cubic GaNbF6 (space group No. 225) by PET-MAD-S 1.6 (machine-learned potential) => elastic modulus C11 17.95 GPa, elastic modulus C12 6.32 GPa, elastic modulus C44 -7.85 GPa
BaLaRu2Ge2 (space group P4mm) by r2SCAN => ΔHf -0.62 eV per atom
AuF3 (space group R-3m) by r2SCAN => theoretical density 5.913 g/cm3, mean distance to the closest neighbouring atom 2.073 angstrom, a-axis lattice constant 5.864 angstrom, c 7.184 angstrom, average nearest-neighbor distance at the 6-coordinate Au site 2.073 angstrom [experiment: AuF3 (hexagonal, P6122): density 6.75 g/cm³ (298 K)]
monoclinic TaPt5 (space group No. 12), +3% biaxial strain in the (001) plane by r2SCAN => DOS near EF (about ±0.2 eV) 0.624 states/eV per atom, energy relative to the unstrained structure 27.87 meV per atom, ⟨σ∥⟩ (tension positive) 9.279 GPa
trigonal ZnGa2SiO6 (space group No. 164) by HSE06+D3(BJ) => computed Eg^dir 2.512 eV
AgGaGeSeS3 (space group P1), on the lattice of NaGaGeSeS3 by r2SCAN => computed Eg 1.86 eV
tetragonal Sr2AlO3H (space group No. 107) by SevenNet-0 (machine-learned potential) => elastic modulus C44 48.80 GPa, ν_VRH 0.259, polycrystalline longitudinal sound velocity 5.870 km s⁻¹, isotropic aggregate VS 3.349 km s⁻¹, θD from the mean sound velocity 466.2 K
orthorhombic Pb2GeSSe2 (space group No. 44) by r2SCAN => lowest zone-center optical phonon frequency (negative if imaginary) -103.7 cm-1
orthorhombic Li2MgCdBiSb (space group No. 25), +5.4% shear strain between [001] and [100] by PBEsol => energy relative to the unstrained structure 5.974 meV per atom, τ 1.417 GPa
hexagonal MgSc4C2S (space group No. 187) by PBEsol (remark: doubtful) => phonon contribution to the c-axis resistivity at 300 K 542.3 μΩ-cm
monoclinic Sc2AgP2O (space group No. 12) by MACE-MPA-0 (machine-learned potential) => ΔHf -1.55 eV per atom
tetragonal LaRuRh2B (space group No. 123) by HSE06 (remark: doubtful: it includes the strain energy of another functional's geometry) => ΔHf -0.66 eV per atom
Cs2RbTlF4 (space group P2/m) by HSE12s (remark: without LO-TO splitting) => top zone-centre optical mode 232 cm-1
tetragonal K2MgSnS4 (space group No. 121) by r2SCAN => computed Eg 3.04 eV
zinc-blende gallium nitride (space group No. 216), +1.5% uniaxial strain along [111] by HSE06 => computed Eg^dir 2.884 eV [experiment: unstrained GaN (zincblende, F-43m): band gap 3.23 eV (298 K)]
Co2Pt2NiAl (space group P4mm) by PBEsol (remark: without LO-TO splitting) => top zone-centre optical mode 331 cm-1
monoclinic CaTaNbO6 (space group No. 8) by r2SCAN+rVV10 (remark: doubtful) => effective mass of electrons 1.51 m_0
tetragonal Ba4Cl3FAt4 (space group No. 121) by PET-MAD-S 1.6+D3(BJ) (machine-learned potential) => lowest zone-center optical phonon frequency (negative if imaginary) 31.34 cm-1
hexagonal close-packed magnesium, -2.4% uniaxial strain along [11-20] by r2SCAN => electron-phonon resistivity at 300 K 4.0 μΩ-cm [experiment: unstrained Mg (P63/mmc): resistivity 4.4 μΩ cm (bulk value)]
tetragonal Fr2MnI4Cl2 (space group No. 139) by LAK => magnetization M 0.34 μB per atom
K2NiF4-type barium orthostannate by HSE06 => computed Eg^dir 4.695 eV
orthorhombic Mg2AlNO2 (space group No. 36) by r2SCAN+D3(BJ) => effective mass of electrons 0.33 m_0
hexagonal SnZnSe2 (space group No. 186) by r2SCAN+rVV10 => hole eff. mass (directional harmonic avg.) 0.458 m_0
tetragonal YAgOSe (space group No. 129) by HSE06 => theoretical density 6.636 g/cm3, mean distance to the closest neighbouring atom 2.511 angstrom, a-axis lattice constant 3.947 angstrom, c 9.371 angstrom, average nearest-neighbor distance at the 8-coordinate Ag site 2.783 angstrom
trigonal In2GaAl3P6 (space group No. 156) by r2SCAN => lowest zone-center optical phonon frequency (negative if imaginary) 43.54 cm-1, average κL at 300 K 35.19 W m-1 K-1, lattice thermal conductivity perpendicular to the c axis at 300 K 44.49 W m-1 K-1, directionally averaged lattice thermal conductivity at 300 K without isotope scattering 35.56 W m-1 K-1
PdGa2 (space group Fm-3m) by LDA => DOS near EF (about ±0.2 eV) 0.361 states/eV per atom, Fermi velocity averaged over the Fermi surface 11.20 10⁵ m/s, Voigt–Reuss–Hill shear modulus 21.71 GPa, Hill-averaged Young's modulus 61.51 GPa, elastic modulus C11 142.9 GPa, elastic modulus C12 112.5 GPa
Ag3AuInSn (space group P3m1) by PBEsol => lowest zone-center optical phonon frequency (negative if imaginary) 34.00 cm-1
cubic SrAu5 (space group No. 216) by LDA (remark: doubtful) => DOS near EF (about ±0.2 eV) 0.341 states/eV per atom
Mg2GeSiN4 (space group I-4) by r2SCAN (remark: without LO-TO splitting) => top zone-centre optical mode 827 cm-1
tetragonal CaPd2P4 (space group No. 139) by BEEF-vdW => ΔHf -0.52 eV per atom
Cd6SSe2Te3 (space group Pm) by r2SCAN+rVV10 => hole eff. mass (directional harmonic avg.) 0.228 m_0
Mn2C (space group Pnnm) by MACE-MPA-0 (machine-learned potential) => lowest zone-center optical phonon frequency (negative if imaginary) 129.4 cm-1